Calculated properties

Crystal  Space group  Functional  Plasma frequency ω$_p$ [eV]  Fermi-surface rms average of v$_F$ [×10⁵ m/s]  ρ$_0$ × λ [×10⁻¹⁶ Ω m²]  Minimum plasma energy ħω_p [eV]  Largest principal plasma frequency [eV]  ρλ product along the best axis [×10⁻¹⁶ Ω m²]
AgGa$_2$Mg$_3$Y$_3$  P$\bar{6}$2m  r²SCAN  3.13  4.58  25.3  1.93  4.69  11.1
Co$_5$MnZn$_6$  Immm  r²SCAN  3.55  3.79  15.9  2.39  4.19  12.5
Ir$_2$La$_2$Zn  C2/c  r²SCAN  2.15  3.24  37.1  1.96  2.47  29.0
Bi$_3$Sr  C2/m  r²SCAN+rVV10  2.98  6.97  41.7  1.75  3.61  29.9